According to r2SCAN meta-GGA, Mo2Ti3C3N2 in R-3m has a volume of 10 Å^3/atom.